Relaxed structures from a DFT study of a C vacancy near the interface of SiO2 on 4H-SiC(1-100)

They can include metastable forms and reference structures, such as a clean host or a free molecule. Learned potentials proposed many of the starting structures, and made any amorphous part.

A periodic cell (C79H4O69Si112), relaxed in r2SCAN:
264
Lattice="12.3112 0 0 0 10.0772 0 -0.1149 0.7693 25.09" pbc="T T T"
C 10.634 6.996 0.132
Si 10.71 5.109 0.224
Si 4.494 5.259 0.2
C 1.467 7.146 0.226
C 4.608 7.168 0.193
H 3.002 10.001 0.178
Si 7.557 5.165 0.257
Si 1.449 5.256 0.293
O 7.571 6.94 0.591
Si 9.136 2.604 1.106
Si 12.252 2.633 1.125
Si 2.989 2.756 1.119
C 9.112 4.521 1.058
C 12.246 4.53 1.133
C 6.027 4.578 1.095
Si 3.011 7.742 1.149
Si 9.162 7.721 1.093
Si 12.184 7.722 1.064
Si 6.04 2.683 1.173
C 2.997 4.652 1.189
Si 6.066 7.747 1.192
C 2.998 9.609 1.204
C 6.135 9.618 1.153
C 9.117 9.58 1.166
C 12.182 9.604 1.155
Si 1.438 0.167 2.028
Si 4.545 0.18 2.037
Si 10.661 0.153 2.047
C 1.479 2.068 2.019
C 4.502 2.082 2.032
C 7.594 2.064 2.047
C 10.692 2.056 2.028
Si 7.632 0.167 2.076
Si 6.056 5.204 2.917
Si 9.147 5.183 2.878
Si 12.229 5.188 2.908
C 3.006 7.119 2.928
C 6.069 7.106 2.933
C 9.156 7.082 2.879
C 12.219 7.088 2.868
Si 2.996 5.23 2.951
Si 1.462 2.689 3.804
Si 4.52 2.689 3.816
Si 7.616 2.685 3.81
Si 10.694 2.679 3.797
C 1.456 4.582 3.826
C 4.532 4.581 3.821
C 7.61 4.577 3.79
C 10.684 4.567 3.788
Si 1.444 7.73 3.793
Si 4.533 7.742 3.829
Si 7.634 7.722 3.81
Si 10.693 7.714 3.789
C 1.448 9.617 3.81
C 4.545 9.626 3.818
C 7.625 9.608 3.841
C 10.688 9.604 3.823
Si 2.992 0.171 4.699
Si 6.085 0.171 4.709
Si 9.164 0.165 4.72
Si 12.227 0.167 4.705
C 2.989 2.067 4.705
C 6.075 2.066 4.688
C 9.161 2.063 4.703
C 12.23 2.065 4.694
Si 1.457 5.212 5.603
Si 4.542 5.213 5.596
Si 7.627 5.21 5.579
Si 10.695 5.208 5.573
C 1.46 7.107 5.588
C 4.548 7.109 5.599
C 7.635 7.103 5.586
C 10.702 7.1 5.578
Si 2.995 2.693 6.474
Si 6.088 2.691 6.457
Si 9.172 2.691 6.481
Si 12.231 2.692 6.472
C 3.004 4.584 6.496
C 6.085 4.58 6.462
C 9.169 4.58 6.474
C 12.224 4.582 6.486
Si 3.006 7.73 6.486
Si 6.098 7.732 6.477
Si 9.174 7.73 6.483
Si 12.233 7.729 6.486
C 3.001 9.618 6.479
C 6.093 9.619 6.482
C 9.176 9.618 6.496
C 12.236 9.617 6.487
C 4.548 2.068 7.325
C 1.45 2.068 7.358
C 7.629 2.068 7.35
C 10.711 2.076 7.394
Si 4.549 10.248 7.354
Si 1.461 10.251 7.372
Si 7.637 10.251 7.37
Si 10.713 10.254 7.393
Si 6.092 5.215 8.233
C 6.116 7.107 8.25
Si 3.016 5.214 8.283
Si 9.179 5.218 8.258
Si 12.226 5.215 8.273
C 3.024 7.108 8.275
C 9.181 7.112 8.267
C 12.237 7.109 8.279
Si 1.45 2.689 9.129
Si 4.56 2.696 9.08
Si 7.635 2.698 9.12
C 7.627 4.587 9.096
Si 4.592 7.724 9.149
C 4.565 9.608 9.123
C 7.651 9.624 9.148
Si 10.721 2.704 9.186
C 1.453 4.58 9.15
C 4.577 4.587 9.167
C 10.699 4.596 9.208
Si 1.477 7.735 9.153
Si 7.647 7.74 9.161
Si 10.7 7.74 9.187
C 1.466 9.622 9.155
C 10.727 9.629 9.178
C 3.018 2.041 9.914
C 6.081 2.064 9.957
C 9.167 2.07 10.022
Si 3.028 10.22 10.008
Si 6.1 10.256 9.998
C -0.046 2.092 10.119
Si 9.19 10.264 10.052
Si 12.26 10.264 10.091
Si 7.626 5.23 10.845
Si 1.456 5.23 10.919
C 1.492 7.121 10.932
C 4.646 7.111 10.943
Si 4.625 5.217 10.983
Si 10.699 5.252 11.017
C 7.66 7.128 10.957
C 10.688 7.146 11.003
Si 3.011 2.696 11.613
Si 6.047 2.677 11.709
C 3.009 4.585 11.743
Si 9.19 2.68 11.792
C 9.106 4.555 11.766
Si 3.085 7.694 11.777
Si -0.05 7.761 11.816
C 3.052 9.565 11.793
C 6.118 9.672 11.769
C 9.201 9.689 11.847
Si -0.036 2.749 11.943
C 6.188 4.55 11.862
C 12.242 4.645 11.938
Si 6.16 7.8 11.867
Si 9.154 7.812 11.901
C -0.036 9.624 11.893
C 4.498 2.087 12.578
C 7.584 2.12 12.625
C 1.598 2.045 12.668
C 10.711 2.081 12.728
Si 1.556 10.217 12.702
Si 4.57 10.275 12.651
Si 7.629 10.335 12.674
Si 10.745 10.283 12.804
O 8.693 4.952 13.135
O 3.25 6.928 13.237
O 12.23 7.106 13.32
Si 7.154 4.453 13.524
Si 2.974 5.332 13.451
O 6.386 7.53 13.511
O 8.961 7.582 13.546
Si 0.067 5.508 13.624
H 10.633 2.477 13.751
O 7.3 2.839 13.882
O 2.13 2.515 13.967
Si 3.777 2.777 14.117
H 4.601 9.824 14.057
O 1.55 5.235 14.2
O 1.748 9.713 14.233
O 7.601 9.763 14.202
O 4.013 4.409 14.305
Si 7.662 8.139 14.393
O 10.827 9.799 14.372
O 11.375 5.114 14.826
O 6.705 5.136 14.882
O 4.288 2.091 15.464
Si 1.811 9.009 15.686
O 2.852 7.756 15.785
Si 11.252 9.428 15.898
O 7.71 7.949 16.012
O 0.288 8.52 15.977
Si 11.369 4.732 16.398
Si 6.179 5.194 16.405
O 5.17 6.464 16.439
O 11.046 3.149 16.501
O 11.627 0.677 16.721
O 10.051 8.719 16.686
Si 4.085 7.573 16.839
O 2.33 10.119 16.766
Si 4.251 2.869 16.885
O 5.528 3.829 16.977
O 2.98 3.866 16.963
O 0.503 4.982 17.131
O 10.182 5.517 17.144
O 4.7 9.088 17.071
O 7.489 5.303 17.301
Si 8.6 8.435 17.336
Si 11.747 2.063 17.472
Si 3.65 10.188 17.721
O 0.969 2.489 17.764
Si 1.611 3.979 17.793
O 4.208 1.623 17.924
Si 8.855 5.59 18.069
O 8.04 9.746 18.17
O 3.438 7.137 18.263
O 8.723 7.195 18.405
O 11.046 2.065 18.923
O 8.966 4.447 19.231
O 3.295 9.622 19.202
O 2.032 4.418 19.292
Si 3.522 8.059 19.596
Si 8.199 10.296 19.734
O 8.095 1.888 19.984
O 9.67 9.722 20.124
O 5.003 7.882 20.202
O 12.047 8.276 20.21
Si 11.447 2.206 20.494
Si 8.757 3.384 20.469
O 2.342 7.584 20.561
O 7.087 9.489 20.635
O 0.399 3.128 20.835
Si 1.384 4.391 20.773
O 0.528 5.764 20.939
Si 11.049 9.389 20.895
O 11.813 0.733 21.039
Si 0.818 7.354 21.026
O 10.151 2.917 21.149
Si 6.254 8.187 21.172
O 7.151 6.836 21.279
O 8.105 4.395 21.619
O 2.548 4.18 21.91
Si 7.964 5.88 22.309
O 10.741 8.78 22.331
O 0.741 7.782 22.576
O 5.618 8.374 22.651
O 9.273 6.75 22.768
O 2.975 8.893 23.118
Si 2.76 4.495 23.482
Si 9.834 8.14 23.469
Si 1.444 8.75 23.64
Si 4.492 8.924 23.657
O 0.785 10.253 23.686
O 7.443 1.077 23.758
O 4.092 5.423 23.775
O 7.218 5.699 23.763
O 4.822 10.521 23.789
O 10.522 0.867 23.852
O 1.449 5.373 23.889
O 8.717 9.208 23.891
H 10.713 5.255 23.986
Si 8.958 0.873 24.438
Si 11.976 1.029 24.53
Si 6.057 1.166 24.546
O 2.856 3.245 24.558
O -0.065 2.641 24.74
O 9.034 2.614 24.781
O 5.795 2.762 24.784

A periodic cell (C79H4O69Si112, charge +2), relaxed in HSE06:
264
Lattice="12.3112 0 0 0 10.0772 0 -0.1149 0.7693 25.09" pbc="T T T"
Si 7.669 5.223 0.237
Si 4.508 5.251 0.188
C 1.41 7.13 0.247
C 4.603 7.158 0.179
H 3.001 10.003 0.179
Si 1.456 5.239 0.333
Si 10.724 5.126 0.397
C 10.653 7.015 0.405
O 7.635 7.016 0.571
C 6.093 4.581 1.004
Si 6.084 2.66 1.128
Si 3 2.756 1.112
Si 12.262 2.607 1.163
Si 9.136 2.67 1.234
C 9.134 4.548 1.165
C 12.273 4.504 1.186
C 3.017 4.651 1.191
Si 3.01 7.735 1.152
Si 6.066 7.74 1.204
Si 12.223 7.734 1.244
C 3.001 9.6 1.201
C 6.141 9.596 1.18
C 9.127 9.605 1.186
C 12.19 9.605 1.196
Si 9.156 7.744 1.262
Si 4.548 0.175 2.044
C 1.501 2.061 2.026
C 4.531 2.082 1.99
Si 1.462 0.169 2.058
Si 7.622 0.172 2.123
Si 10.681 0.156 2.112
C 7.598 2.066 2.081
C 10.697 2.055 2.064
Si 6.087 5.192 2.902
C 3.012 7.114 2.927
C 6.089 7.091 2.929
Si 3.016 5.224 2.964
Si 9.16 5.191 2.968
Si 12.26 5.172 2.977
C 9.167 7.09 2.974
C 12.251 7.074 2.973
Si 1.485 2.684 3.825
Si 4.541 2.685 3.806
Si 10.709 2.679 3.847
C 1.487 4.573 3.849
C 4.56 4.575 3.802
C 7.616 4.575 3.815
C 10.704 4.568 3.832
Si 4.545 7.736 3.835
C 1.464 9.615 3.828
C 4.557 9.624 3.817
Si 7.619 2.685 3.853
Si 1.479 7.728 3.854
Si 7.625 7.723 3.865
Si 10.717 7.718 3.873
C 7.632 9.607 3.865
C 10.701 9.603 3.861
Si 3.01 0.169 4.719
Si 6.086 0.172 4.733
Si 12.249 0.169 4.739
C 3.014 2.062 4.699
C 6.078 2.063 4.696
C 9.169 2.062 4.722
C 12.251 2.064 4.708
Si 9.172 0.167 4.758
Si 1.479 5.209 5.634
Si 4.56 5.209 5.599
Si 7.63 5.21 5.614
Si 10.712 5.208 5.622
C 1.482 7.104 5.621
C 4.559 7.106 5.596
C 7.638 7.101 5.615
C 10.714 7.098 5.626
Si 3.013 2.69 6.482
Si 6.093 2.689 6.475
Si 9.182 2.692 6.508
Si 12.247 2.693 6.495
C 3.026 4.58 6.497
C 6.091 4.578 6.471
C 9.177 4.581 6.49
C 12.243 4.582 6.504
Si 3.025 7.728 6.509
Si 6.1 7.732 6.5
Si 9.18 7.731 6.519
Si 12.252 7.729 6.523
C 3.015 9.617 6.487
C 6.1 9.618 6.492
C 9.185 9.618 6.515
C 12.25 9.617 6.504
C 4.558 2.065 7.33
C 1.468 2.067 7.358
C 7.635 2.068 7.355
C 10.724 2.076 7.4
Si 4.557 10.248 7.371
Si 1.477 10.252 7.39
Si 7.643 10.252 7.387
Si 10.725 10.256 7.414
Si 6.096 5.215 8.248
Si 3.03 5.213 8.294
Si 9.186 5.219 8.279
Si 12.238 5.216 8.296
C 3.037 7.107 8.281
C 6.119 7.106 8.257
C 9.187 7.112 8.283
C 12.248 7.109 8.297
Si 1.462 2.69 9.135
Si 4.567 2.696 9.089
Si 7.64 2.7 9.129
C 7.632 4.587 9.098
C 4.57 9.607 9.13
Si 10.73 2.706 9.198
C 1.466 4.579 9.151
C 4.583 4.585 9.17
C 10.705 4.598 9.216
Si 1.49 7.736 9.165
Si 4.597 7.724 9.16
Si 7.651 7.741 9.169
Si 10.708 7.742 9.202
C 1.477 9.622 9.162
C 7.658 9.626 9.151
C 10.736 9.631 9.186
C 3.026 2.038 9.912
C 6.087 2.064 9.954
C 9.173 2.074 10.021
Si 3.035 10.22 10.021
Si 6.106 10.259 10
C -0.035 2.095 10.115
Si -0.041 10.269 10.1
Si 9.196 10.269 10.057
Si 7.629 5.232 10.848
Si 1.464 5.232 10.921
C 1.502 7.122 10.932
C 4.648 7.109 10.941
C 7.662 7.13 10.948
Si 4.629 5.215 10.987
Si 10.7 5.255 11.027
C 10.693 7.15 11.005
Si 3.015 2.693 11.611
Si 6.051 2.676 11.707
C 3.014 4.582 11.739
Si 9.192 2.686 11.793
C 9.103 4.564 11.779
Si 3.091 7.691 11.784
Si -0.042 7.769 11.808
Si 6.158 7.804 11.845
C 3.056 9.563 11.801
C 6.123 9.676 11.761
C 9.206 9.697 11.845
Si -0.026 2.752 11.939
C 6.189 4.548 11.852
C 12.25 4.651 11.929
Si 9.155 7.82 11.89
C -0.029 9.63 11.896
C 4.5 2.087 12.57
C 7.586 2.127 12.631
Si 4.577 10.278 12.649
C 1.604 2.045 12.672
C 10.717 2.091 12.715
Si 1.562 10.216 12.718
Si 7.631 10.34 12.669
Si 10.748 10.298 12.797
O 8.68 4.949 13.128
O 3.256 6.921 13.237
O -0.056 7.123 13.307
Si 2.975 5.327 13.447
Si 7.142 4.452 13.514
O 6.368 7.521 13.476
O 8.949 7.58 13.523
Si 0.08 5.528 13.604
H 10.643 2.481 13.739
O 2.129 2.522 13.946
O 7.297 2.841 13.868
Si 3.771 2.776 14.107
H 4.619 9.832 14.055
O 1.55 5.232 14.189
O 7.592 9.749 14.187
O 4.004 4.401 14.304
Si 7.638 8.126 14.346
O 1.751 9.706 14.252
O 10.826 9.851 14.376
O 11.372 5.18 14.799
O 6.645 5.14 14.853
O 4.264 2.079 15.454
Si 1.775 9.007 15.708
O 2.782 7.726 15.84
Si 11.192 9.456 15.902
O 7.643 7.891 15.953
O 0.239 8.569 16.004
Si 11.373 4.747 16.346
O 11.073 3.156 16.358
Si 6.145 5.176 16.381
O 5.097 6.411 16.497
O 9.958 8.74 16.632
O 11.504 0.667 16.816
O 2.313 10.09 16.808
Si 4.261 2.848 16.874
Si 4.022 7.534 16.877
O 5.544 3.794 16.964
O 3.006 3.862 16.986
O 0.498 4.965 17.113
O 10.19 5.501 17.128
O 4.666 9.034 17.094
O 7.478 5.298 17.242
Si 8.506 8.421 17.251
Si 11.729 2.115 17.394
O 0.974 2.456 17.66
Si 1.602 3.946 17.745
Si 3.654 10.173 17.723
O 4.226 1.599 17.909
Si 8.837 5.6 17.999
O 7.815 9.707 18.034
O 3.374 7.145 18.335
O 8.688 7.202 18.344
O 11.053 2.347 18.845
O 8.932 4.474 19.182
O 3.353 9.649 19.241
O 1.97 4.342 19.277
Si 8.106 10.338 19.529
Si 3.554 8.092 19.628
O 9.692 9.932 19.616
O 7.982 1.914 19.835
O 12.033 8.34 20.029
O 5.047 7.838 20.2
Si 8.681 3.367 20.35
Si 11.392 2.314 20.418
Si 10.969 9.531 20.483
O 7.142 9.503 20.589
Si 1.35 4.409 20.749
O 2.326 7.742 20.661
O 11.799 0.79 20.811
O 0.543 5.841 20.833
O 0.283 3.233 20.944
Si 0.779 7.42 20.851
O 10.032 2.856 21.094
Si 6.309 8.203 21.146
O 7.346 6.959 21.342
O 8.039 4.371 21.529
O 10.286 8.929 21.809
O 2.501 4.241 21.901
Si 8.216 5.863 22.153
O 9.813 6.41 22.196
O 0.272 7.795 22.492
O 5.565 8.355 22.597
Si 10.698 7.678 22.669
O 2.846 8.794 23.137
Si 2.743 4.527 23.471
Si 4.432 8.869 23.62
O 0.655 10.198 23.647
O 7.727 5.883 23.726
Si 1.308 8.71 23.67
O 4.09 5.431 23.76
O 4.857 10.451 23.777
O 7.588 0.754 23.884
O 10.43 0.858 23.897
O 1.448 5.438 23.891
H 10.695 5.53 24.061
O 10.601 8.227 24.148
O 2.832 3.276 24.542
Si 6.11 1.044 24.565
Si 11.92 0.997 24.569
Si 9.003 1.162 24.607
O 12.189 2.605 24.769
O 5.953 2.659 24.751
O 8.979 2.783 24.825

A periodic cell (C79H4O69Si112, charge +1, net moment 1 μB), relaxed in HSE06:
264
Lattice="12.3112 0 0 0 10.0772 0 -0.1149 0.7693 25.09" pbc="T T T"
C 10.677 6.991 0.052
Si 4.497 5.273 0.209
C 1.47 7.163 0.231
C 4.617 7.182 0.203
H 3.009 10.012 0.177
Si 10.709 5.118 0.278
Si 7.589 5.195 0.295
Si 1.46 5.272 0.306
Si 9.06 7.909 0.359
O 7.574 6.969 0.674
Si 12.256 2.647 1.141
Si 2.994 2.772 1.122
C 6.044 4.592 1.088
Si 12.183 7.722 1.064
C 9.116 9.636 1.091
Si 6.059 2.691 1.173
Si 9.146 2.724 1.235
C 12.255 4.546 1.153
C 9.124 4.598 1.154
C 3.004 4.666 1.199
Si 3.014 7.753 1.156
Si 6.05 7.758 1.237
C 3.003 9.621 1.203
C 6.145 9.624 1.167
C 12.175 9.608 1.156
Si 1.443 0.176 2.033
Si 4.544 0.195 2.043
C 1.483 2.077 2.02
C 4.516 2.095 2.022
C 10.694 2.064 2.048
Si 10.667 0.148 2.057
Si 7.633 0.177 2.088
C 7.606 2.08 2.069
Si 6.059 5.211 2.934
Si 12.234 5.198 2.931
C 3.004 7.13 2.932
C 12.213 7.098 2.867
Si 2.998 5.242 2.963
Si 9.15 5.198 2.954
C 6.058 7.113 2.96
C 9.153 7.049 3.126
Si 1.467 2.701 3.812
Si 4.523 2.701 3.819
Si 7.613 2.693 3.844
Si 10.704 2.684 3.829
C 1.46 4.593 3.834
C 4.534 4.59 3.825
C 7.602 4.58 3.816
C 10.698 4.569 3.815
Si 1.445 7.74 3.799
Si 10.722 7.742 3.824
Si 4.522 7.752 3.848
C 1.448 9.627 3.809
C 4.545 9.638 3.818
C 7.628 9.628 3.843
C 10.688 9.622 3.826
Si 7.6 7.75 3.852
Si 2.992 0.182 4.704
Si 6.079 0.187 4.718
Si 9.167 0.177 4.736
Si 12.234 0.181 4.714
C 2.992 2.076 4.701
C 6.07 2.075 4.695
C 9.164 2.072 4.715
C 12.24 2.073 4.702
Si 1.46 5.222 5.616
Si 4.542 5.222 5.606
Si 7.622 5.22 5.604
Si 10.704 5.217 5.597
C 1.46 7.117 5.589
C 4.543 7.118 5.608
C 7.626 7.114 5.614
C 10.713 7.111 5.602
Si 2.997 2.702 6.477
Si 6.086 2.701 6.468
Si 9.175 2.702 6.495
Si 12.236 2.702 6.483
C 3.005 4.593 6.498
C 6.081 4.589 6.47
C 9.171 4.592 6.481
C 12.23 4.591 6.496
Si 3.003 7.739 6.495
Si 6.087 7.744 6.497
Si 9.176 7.74 6.498
Si 12.243 7.74 6.504
C 3.001 9.628 6.478
C 6.093 9.63 6.481
C 9.178 9.627 6.499
C 12.238 9.627 6.487
C 4.547 2.076 7.323
C 7.629 2.077 7.349
C 1.453 2.076 7.356
C 10.714 2.085 7.394
Si 1.463 10.261 7.377
Si 4.547 10.258 7.357
Si 7.637 10.261 7.375
Si 10.716 10.264 7.399
Si 6.089 5.223 8.242
Si 3.016 5.222 8.289
Si 9.18 5.227 8.267
Si 12.229 5.224 8.283
C 3.022 7.116 8.275
C 6.113 7.115 8.256
C 9.182 7.12 8.271
C 12.24 7.117 8.285
Si 1.451 2.697 9.129
Si 4.559 2.704 9.08
Si 7.635 2.707 9.12
C 1.454 4.587 9.149
C 7.627 4.595 9.092
C 4.564 9.615 9.118
C 7.653 9.633 9.143
Si 10.724 2.712 9.188
C 4.575 4.594 9.166
C 10.699 4.604 9.208
Si 1.479 7.743 9.158
Si 4.59 7.732 9.153
Si 7.647 7.748 9.163
Si 10.702 7.748 9.191
C 1.467 9.629 9.152
C 10.73 9.637 9.176
C 3.018 2.046 9.905
C 6.08 2.071 9.947
C 9.168 2.078 10.013
Si 3.028 10.227 10.007
Si 6.101 10.264 9.991
Si 9.191 10.273 10.049
C -0.044 2.098 10.112
Si 12.262 10.272 10.093
Si 7.627 5.237 10.841
Si 1.455 5.236 10.919
C 1.492 7.127 10.93
C 4.647 7.117 10.938
C 7.66 7.135 10.947
Si 4.625 5.223 10.981
Si 10.697 5.258 11.018
C 10.687 7.153 10.998
Si 3.011 2.701 11.603
Si 6.048 2.682 11.699
C 3.009 4.589 11.733
Si 9.19 2.686 11.784
C 6.188 4.554 11.848
C 9.103 4.564 11.768
Si 3.086 7.698 11.772
Si -0.051 7.766 11.811
C 3.053 9.57 11.785
C 6.12 9.682 11.756
C 9.204 9.699 11.839
Si -0.033 2.753 11.935
C 12.242 4.651 11.93
Si 6.16 7.811 11.854
Si 9.152 7.823 11.89
C -0.033 9.63 11.891
C 4.496 2.095 12.563
C 7.584 2.13 12.619
Si 4.572 10.285 12.638
C 1.601 2.052 12.662
C 10.713 2.088 12.715
Si 1.561 10.223 12.701
Si 7.629 10.344 12.663
Si 10.748 10.293 12.801
O 8.687 4.953 13.117
O 3.253 6.928 13.224
O 12.224 7.108 13.308
Si 2.971 5.335 13.439
Si 7.152 4.453 13.506
O 6.385 7.54 13.491
O 8.957 7.59 13.526
Si 0.067 5.516 13.617
H 10.636 2.484 13.737
O 2.126 2.529 13.937
O 7.302 2.842 13.857
H 4.612 9.838 14.043
Si 3.769 2.786 14.103
O 1.549 5.243 14.184
O 1.766 9.721 14.231
O 7.599 9.766 14.185
O 4.003 4.412 14.293
Si 7.659 8.145 14.369
O 10.835 9.826 14.373
O 11.385 5.127 14.826
O 6.681 5.135 14.854
O 4.27 2.093 15.446
Si 1.819 9.01 15.682
O 2.849 7.749 15.781
Si 11.246 9.429 15.895
O 7.705 7.939 15.982
O 0.292 8.539 15.966
Si 11.388 4.713 16.387
Si 6.177 5.179 16.383
O 5.162 6.44 16.448
O 11.081 3.127 16.451
O 10.043 8.697 16.658
O 11.592 0.652 16.769
Si 4.08 7.556 16.831
O 2.348 10.1 16.775
Si 4.264 2.852 16.874
O 2.997 3.846 16.992
O 5.54 3.81 16.955
O 0.516 4.954 17.131
O 4.712 9.061 17.055
O 10.2 5.465 17.161
O 7.503 5.276 17.254
Si 8.595 8.405 17.302
Si 11.753 2.062 17.458
Si 3.681 10.17 17.708
O 0.978 2.463 17.754
Si 1.617 3.952 17.796
O 4.247 1.599 17.901
Si 8.852 5.559 18.044
O 8.014 9.702 18.145
O 3.43 7.136 18.26
O 8.721 7.164 18.369
O 11.051 2.139 18.91
O 8.921 4.428 19.225
O 3.359 9.62 19.202
O 2.012 4.384 19.304
Si 3.559 8.055 19.584
Si 8.19 10.258 19.693
O 8.068 1.845 19.948
O 9.686 9.723 20.045
O 5.042 7.829 20.175
O 12.073 8.295 20.202
Si 8.716 3.337 20.427
Si 11.43 2.241 20.481
O 2.381 7.628 20.581
O 7.117 9.444 20.64
Si 1.378 4.402 20.783
Si 11.056 9.415 20.826
O 0.351 3.175 20.889
O 0.567 5.8 20.942
O 11.804 0.758 21.002
Si 0.854 7.386 21.016
O 10.102 2.889 21.138
Si 6.27 8.146 21.163
O 7.192 6.817 21.321
O 8.031 4.309 21.599
O 2.54 4.189 21.924
Si 8.031 5.804 22.259
O 10.68 8.847 22.277
O 9.487 6.532 22.517
O 0.739 7.826 22.568
O 5.584 8.33 22.624
O 2.975 8.973 23.167
Si 9.932 7.903 23.288
Si 2.763 4.511 23.488
Si 1.439 8.775 23.648
Si 4.51 8.924 23.651
O 0.729 10.26 23.681
O 7.586 1.016 23.834
O 4.097 5.435 23.788
O 7.413 5.754 23.79
O 8.608 8.706 23.828
O 4.941 10.503 23.755
O 10.455 0.926 23.885
O 1.456 5.389 23.906
H 10.637 5.199 24.069
Si 11.961 1.041 24.544
Si 9.02 1.308 24.547
Si 6.127 1.143 24.564
O 2.865 3.263 24.565
O -0.098 2.649 24.755
O 5.896 2.741 24.785
O 9.039 2.913 24.799
